When Ba2Ni2Sn [C2/c] is calculated with GGA-PBEsol, the lowest optical phonon at the zone centre (negative if imaginary) is 59.82 cm⁻¹.

We ran SevenNet-l3i5 (machine-learned potential) on Mn2Ti7 [C2/m, no. 12] and found that its lowest optical phonon at the zone centre (negative if imaginary) is 52.89 cm⁻¹.

When In3Gd3Si [Imm2, no. 44] is calculated with PET-OMat-S (machine-learned potential), the lowest optical phonon at the zone centre (negative if imaginary) is 39.75 cm⁻¹.

We ran PET-OMat-S (machine-learned potential) on Pd4Zr2HfGe2Si2 [Immm, no. 71] and found that its lowest optical phonon at the zone centre (negative if imaginary) is 63.65 cm⁻¹.